[PBEsol] orthorhombic Ti2NbNi3Cu3Al3 (No. 44), at 5 GPa: atomic volume = 12.6 Å^3/atom
[CHGNet 0.3.0 (machine-learned potential)] Gd2WO6 (I-42m): atomic volume = 15.2 Å^3/atom
[LDA] monoclinic SbNS2F6 (No. 12): atomic volume = 14.4 Å^3/atom
[Tersoff (force field)] Ge3Si (C2/m), +1% uniaxial strain along [100]: atomic volume = 22.1 Å^3/atom
[PBEsol] orthorhombic In2B2NAs3 (No. 38), at 3 GPa: atomic volume = 16.7 Å^3/atom
[PBEsol] tetragonal La2Ir4GeSi3 (No. 115), -3.6% biaxial strain in the (001) plane: atomic volume = 17.0 Å^3/atom
[SevenNet-0 (machine-learned potential)] hexagonal La2ScAlO6 (No. 187): atomic volume = 17.8 Å^3/atom
[EAM (force field)] tetragonal CoCu3Ni4 (No. 123): atomic volume = 11.3 Å^3/atom
[r2SCAN+SOC] BaAg2GaSe4 (I-42m): atomic volume = 26.1 Å^3/atom
[LDA] Ti2In3 (P4/m): atomic volume = 18.6 Å^3/atom
[PBEsol] trigonal CaZrSeO6 (No. 149): atomic volume = 12.8 Å^3/atom
[mBEEF] BaFeSO6 (P312): atomic volume = 12.6 Å^3/atom